Computed values

With r2SCAN, we obtain for Pt substituting for Ir in YTiNbIr2 (space group I-4m2) (1 in 10) an a-axis lattice constant of 4.351 angstrom, a c lattice constant of 10.51 angstrom, an average nearest-neighbor distance at the 5-coordinate dopant site of 2.591 angstrom and a relative change in mean atomic volume of 0.300 %. Calculations on Te_Si in akimotoite (magnesium metasilicate) (1 in every 8 substituted) with PBEsol yield a computed widest gap in the density of states around EF of 3.307 eV and a computed energy gap between occupied and unoccupied states of 3.307 eV. When undoped MgSiO3 (enstatite, Pbca) is measured, the band gap is 8.8 eV (300 K, normal-incidence specular reflectance). With HSE06, we obtain for neutral Te_S (site 1 of 4) in a sheet of Sb6S4Te5 (supercell size: 30 atoms, reference: pure elements) (remark: doubtful: it includes the strain energy of another functional's geometry) a ΔEf of 0.06 eV. With r2SCAN, we obtain for In4BN2As3 (space group Cm, monoclinic) a DOS near EF (about ±0.4 eV) of 0.136 states/eV per atom. With BEEF-vdW, we obtain for neutral La_Zn in LaNi4Zn2 (space group I4/mmm, tetragonal) (supercell of 28 atoms) a DOS near EF (about ±0.4 eV) of 0.758 states/eV per atom. With PBEsol, we obtain for MoRuNi (space group P2_1/m, monoclinic) a volume per atom of 13.0 Å³ per atom. Calculations on the (10-10) surface plane of Tl2ZrF6 (space group P-3m1, trigonal) (10.5 Å thick film) with HSE06 yield an ionisation energy of 8.18 eV. With r2SCAN+SOC, we obtain for the (11-20) surface plane of Ba2CaAu (space group R3m, rhombohedral) (6.7 Å thick film) (remark: doubtful: it includes the strain energy of another functional's geometry) a surface formation energy of 0.45 J m-2. With r2SCAN, we obtain for Re substituting for Al in AlB2 (space group P-3m1) (1 in 18) a substitutional energy of 0.06 eV. Calculations on ordered PtSe0.75S0.25 (space group P-1, triclinic) with HSE06 yield a crystallographic density Dx of 11.50 g/cm3, a mean nearest-neighbour (NN) spacing of 2.371 angstrom, an a-axis lattice constant of 6.619 angstrom, a lattice parameter b of 6.696 angstrom, a c lattice constant of 6.839 angstrom and a mean separation ⟨d⟩ between sulfur and its 4 closest neighbors of 2.336 angstrom. With r2SCAN, we obtain for neutral Fr_i in FrNiBr3 (space group P6_3/mmc, hexagonal) (supercell of 30 atoms) a largest host-atom relaxation distance of 0.929 angstrom. With GAM, we obtain for a neutral As-on-Al antisite (next to 3 As and 1 Sb) in Al6As5Sb (space group C222) (24-atom cell, from the pure elements) (remark: doubtful: it includes the strain energy of another functional's geometry) a ΔEf of 0.93 eV.